r2SCAN run on InGaZnO₄ (amorphous), Zn atom (bonded to 5 O; 3.61 Å from the defect) at an O vacancy holding one H (charge -1; as H on metal; the missing O was bonded to 1 In, 1 Ga and 1 Zn; nearest metals Zn at 1.7 Å, In at 1.9 Å, Ga at 2.3 Å, Ga at 2.6 Å and Ga at 3.1 Å) (remark: not checked against measurements; a learned potential made the glass; it may ionize in a larger cell; metals trap two of the electrons, and in HSE06 such forms are almost never as stable as charge +1; without the cell's charged background, about 0.2 eV higher per unit of positive charge; with the core hole its sign may differ) finished: initial-state Zn 1s binding-energy shift (relative to its element's mean in the defect-free film) = -0.29 eV, initial-state Zn 1s binding-energy shift (relative to the same atom without the defect) = -0.02 eV
r2SCAN run on amorphous In-Ga-Zn oxide (In:Ga:Zn = 1:1:2), Zn atom (neighbours O at 1.94, 1.96, 2.06 and 2.14 Å; nearest metal Zn at 2.86 Å), defect-free, quenched sample 7 (remark: not checked against measurements; a learned potential made the glass) finished: initial-state Zn 1s binding-energy shift (relative to its element's mean in the defect-free film) = 0.14 eV
r2SCAN run on a-GaZnO (Ga:Zn = 1:5), Zn atom (bonded to 4 O; 3.44 Å from the defect) at an O vacancy (charge +2; the missing O was bonded to 4 Zn; nearest metals Zn at 2.3 Å, Zn at 2.4 Å, Zn at 2.6 Å, Zn at 3.3 Å and Zn at 3.4 Å) (remark: not checked against measurements; a learned potential made the glass; without the cell's charged background, about 0.2 eV higher per unit of positive charge; with the core hole its sign may differ) finished: initial-state Zn 1s binding-energy shift (relative to its element's mean in the defect-free film) = 0.39 eV, initial-state Zn 1s binding-energy shift (relative to the same atom without the defect) = 0.10 eV
r2SCAN run on amorphous 2:1:3 indium-gallium-zinc oxide, Zn atom (bonded to 4 O; to 5 O without the defect; 2.85 Å from the defect) at an O vacancy holding two H (charge 0; as two H on metals; the missing O was bonded to 2 In and 2 Zn; nearest metals In at 2.2 Å, In at 2.2 Å, Zn at 2.4 Å, Zn at 3.1 Å and Zn at 3.1 Å) (remark: not checked against measurements; a learned potential made the glass; with the core hole its sign may differ) finished: initial-state Zn 1s binding-energy shift (relative to its element's mean in the defect-free film) = 0.24 eV, initial-state Zn 1s binding-energy shift (relative to the same atom without the defect) = 0.23 eV
r2SCAN run on a-InZnO (In:Zn = 1:5), Zn atom (bonded to 4 O; 2.72 Å from the defect) at an O vacancy holding two H (charge +2; as one H on metal and a hydroxyl; the missing O was bonded to 4 Zn; nearest metals Zn at 1.9 Å, Zn at 2.0 Å, Zn at 2.2 Å, Zn at 2.4 Å and Zn at 2.7 Å) (remark: not checked against measurements; a learned potential made the glass; without the cell's charged background, about 0.2 eV higher per unit of positive charge; with the core hole its sign may differ) finished: initial-state Zn 1s binding-energy shift (relative to its element's mean in the defect-free film) = -0.20 eV, initial-state Zn 1s binding-energy shift (relative to the same atom without the defect) = 0.05 eV
r2SCAN run on amorphous 1:3:6 indium-gallium-zinc oxide, Zn atom (bonded to 4 O; 3.46 Å from the defect) at an O vacancy with one H 3.6 Å away (charge -1; as H on metal; the missing O was bonded to 4 Zn; the metals nearest to the vacant site are Zn at 1.6 Å, In at 1.6 Å, Zn at 1.9 Å, Zn at 3.3 Å and Zn at 3.5 Å) (remark: not checked against measurements; a learned potential made the glass; metals trap two of the electrons, and in HSE06 such forms are almost never as stable as charge +1; without the cell's charged background, about 0.2 eV higher per unit of positive charge; with the core hole its sign may differ) finished: initial-state Zn 1s binding-energy shift (relative to its element's mean in the defect-free film) = 0.21 eV, initial-state Zn 1s binding-energy shift (relative to the same atom without the defect) = 0.18 eV
r2SCAN run on a-InZnO (In:Zn = 1:2), Zn atom (bonded to 4 O; 2.50 Å from the defect) at interstitial H (charge -1; as H on metal; nearest metals Zn at 1.6 Å, Zn at 1.8 Å, Zn at 2.5 Å, In at 2.9 Å and Zn at 3.3 Å) (remark: not checked against measurements; a learned potential made the glass; usually not the lowest form at this charge; without the cell's charged background, about 0.2 eV higher per unit of positive charge; with the core hole its sign may differ) finished: initial-state Zn 1s binding-energy shift (relative to its element's mean in the defect-free film) = 0.12 eV, initial-state Zn 1s binding-energy shift (relative to the same atom without the defect) = 0.09 eV
r2SCAN run on a-GaZnO (Ga:Zn = 1:1), Zn atom (bonded to 4 O; 2.40 Å from the defect) at interstitial H (charge -1; as H on metal; nearest metals Zn at 1.6 Å, Ga at 1.8 Å, Zn at 2.4 Å, Ga at 3.0 Å and Zn at 3.1 Å) (remark: not checked against measurements; a learned potential made the glass; usually not the lowest form at this charge; without the cell's charged background, about 0.2 eV higher per unit of positive charge; with the core hole its sign may differ) finished: initial-state Zn 1s binding-energy shift (relative to its element's mean in the defect-free film) = -0.29 eV, initial-state Zn 1s binding-energy shift (relative to the same atom without the defect) = -0.18 eV